Simulation summary

Y₂SrTe₄ (P2/m, no. 10) by derived from AMSET without the carriers' screening of phonons (r²SCAN's bands fitted to HSE06's, with spin-orbit coupling), and from the phonons' Boltzmann equation (r²SCAN+rVV10) → peak p-type ZT at 600 K with the lattice thermal conductivity scaled from 300 K 0.11
AlInAg₂O₄ (P3̄m1, no. 164) by derived from AMSET without the carriers' screening of phonons (r²SCAN's bands fitted to HSE06's, with spin-orbit coupling), and from the phonons' Boltzmann equation (r²SCAN) → peak p-type ZT at 600 K with the lattice thermal conductivity scaled from 300 K 0.14
CdTe₃ (C2/c, no. 15), temperature: 600, bands: hse06, carriers: holes, doping: 19 by derived from AMSET without the carriers' screening of phonons (r²SCAN's bands fitted to HSE06's, with spin-orbit coupling), and from the phonons' Boltzmann equation (r²SCAN+rVV10) → peak p-type ZT at 600 K with the lattice thermal conductivity scaled from 300 K 1.53
ScCdCuTl₂Te₄ (Cm, no. 8) by derived from AMSET without the carriers' screening of phonons (r²SCAN's bands fitted to HSE06's, with spin-orbit coupling), and from the phonons' Boltzmann equation (r²SCAN) → peak p-type ZT at 600 K with the lattice thermal conductivity scaled from 300 K 1.07
SnZrTe₃ (Pnma, no. 62) by derived from AMSET without the carriers' screening of phonons (r²SCAN's bands fitted to HSE06's, with spin-orbit coupling), and from the phonons' Boltzmann equation (r²SCAN+rVV10) → peak p-type ZT at 600 K with the lattice thermal conductivity scaled from 300 K 0.81
ScSbTe₃ (Fddd, no. 70), temperature: 300 by derived from AMSET without the carriers' screening of phonons (r²SCAN's bands fitted to HSE06's, with spin-orbit coupling), and from the phonons' Boltzmann equation (r²SCAN) → peak p-type ZT at 600 K with the lattice thermal conductivity scaled from 300 K 0.39
HgCu₂SiTe₄ (Pmn2₁, no. 31) by derived from AMSET without the carriers' screening of phonons (r²SCAN's bands fitted to HSE06's, with spin-orbit coupling), and from the phonons' Boltzmann equation (r²SCAN) → peak p-type ZT at 600 K with the lattice thermal conductivity scaled from 300 K 0.62
MgNa₂Si (P4/nmm, no. 129) by derived from AMSET without the carriers' screening of phonons (r²SCAN's bands fitted to HSE06's, with spin-orbit coupling), and from the phonons' Boltzmann equation (r²SCAN+rVV10) → peak p-type ZT at 600 K with the lattice thermal conductivity scaled from 300 K 0.8
silver indium sulfide (AgInS₂) (P4̄m2, no. 115), temperature: 300 by derived from AMSET without the carriers' screening of phonons (r²SCAN's bands fitted to HSE06's, with spin-orbit coupling), and from the phonons' Boltzmann equation (r²SCAN+rVV10) → peak p-type ZT at 600 K with the lattice thermal conductivity scaled from 300 K 0.8
delafossite CuRhO2 (R-3m), temperature: 300 by derived from AMSET without the carriers' screening of phonons (r²SCAN's bands fitted to HSE06's, with spin-orbit coupling), and from the phonons' Boltzmann equation (r²SCAN+U) → peak p-type ZT at 600 K with the lattice thermal conductivity scaled from 300 K 0.070
CuAsTe2 (Pnma), temperature: 300 by derived from AMSET without the carriers' screening of phonons (r²SCAN's bands fitted to HSE06's, with spin-orbit coupling), and from the phonons' Boltzmann equation (r²SCAN+rVV10) → peak p-type ZT at 600 K with the lattice thermal conductivity scaled from 300 K 0.97
Nb₂MgCu₄Te₈ (C222, no. 21), temperature: 300 by derived from AMSET without the carriers' screening of phonons (r²SCAN's bands fitted to HSE06's, with spin-orbit coupling), and from the phonons' Boltzmann equation (r²SCAN) → peak p-type ZT at 600 K with the lattice thermal conductivity scaled from 300 K 0.55
ScBiTe₃ (Pnma, no. 62), temperature: 300 by derived from AMSET without the carriers' screening of phonons (r²SCAN's bands fitted to HSE06's, with spin-orbit coupling), and from the phonons' Boltzmann equation (r²SCAN+rVV10) → peak p-type ZT at 600 K with the lattice thermal conductivity scaled from 300 K 0.58
Ru₂GeSi (P2₁, no. 4), temperature: 600, bands: hse06, carriers: holes, doping: 19 by derived from AMSET without the carriers' screening of phonons (r²SCAN's bands fitted to HSE06's, with spin-orbit coupling), and from the phonons' Boltzmann equation (r²SCAN) → peak p-type ZT at 600 K with the lattice thermal conductivity scaled from 300 K 0.76
BiNaTe₂ (Fd3̄m, no. 227), temperature: 300 by derived from AMSET without the carriers' screening of phonons (r²SCAN's bands fitted to HSE06's, with spin-orbit coupling), and from the phonons' Boltzmann equation (r²SCAN+rVV10) → peak p-type ZT at 600 K with the lattice thermal conductivity scaled from 300 K 0.88
Th3P4-type Th₃As₄, temperature: 300 by derived from AMSET without the carriers' screening of phonons (r²SCAN's bands fitted to HSE06's, with spin-orbit coupling), and from the phonons' Boltzmann equation (r²SCAN) → peak p-type ZT at 600 K with the lattice thermal conductivity scaled from 300 K 0.99